Computed values

transition-state theory on rev-vdW-DF2//r2SCAN+rVV10 (no better than guessing on published processes) run on clean W(110) compared with amorphous SiO2 with an OH density of 4.1 nm⁻², initial uptake of Hf(NO3)4 after the inhibitor aniline (100 Pa; a layer with a one-molecule gap in each cell wherever it stays), precursor pressure of 10 Pa (remark: this method missed its lab check on sticking probabilities; first steps on ideal surfaces, not a film's selectivity; one patch of a glass that a learned potential made; the slab has a lower form; this approach missed its lab check on selectivity; uptake on W(110) may be too high) finished: log10 of the uptake rate on W(110) over that on SiO2 (150 °C) = 4.7, log10 of the uptake rate on W(110) over that on SiO2 (250 °C) = 5.0, log10 of the uptake rate on W(110) over that on SiO2 (350 °C) = 5.2